Computed values

formula & space group & case & functional & remark & atomic spin population (Voronoi partitioning) [electrons] \\
\hline
HfO2 & Pca21 & Y on Hf's site next to Zr on Hf's site, charge 0, spin 1/2, about C1 symmetry, nucleus: Zr with 7 O at 2.04 to 2.25 Å, part of the defect, 4.38 Å from the atom with the most spin & PBEsol on HSE06 geometries & the electron may be partly the host's own & 0.000 \\